Simulation summary

- Ruddlesden–Popper Ti2Sr3O7, (001) biaxial strain, ε = -1%: AM05 hole mass (harmonic mean over directions) 1.374 m_e
- strontium zirconium titanium oxide Sr2ZrTiO6 in P4mm: LDA (remark: doubtful) hole mass (harmonic mean over directions) 1.462 m_e
- corundum-type indium(III) oxide in R-3c, +1.5% shear, axes [1-100] and [0001]: r²SCAN (remark: doubtful) hole mass (harmonic mean over directions) 1.622 m_e
- Ge3Si3N8 in R-3m: PBE hole mass (harmonic mean over directions) 0.823 m_e